Calculated properties

Formula  Symmetry  System  Functional  Remark  Substitution energy [eV]
Pt3Si  #12  Au_Si defect, substitution level 1/8  HSE06  -  3.61
NbNi2Al5  C2/m  Co substituting for Ni, 1 in 8  optB86b-vdW  doubtful: it includes the strain energy of another functional's geometry  0.03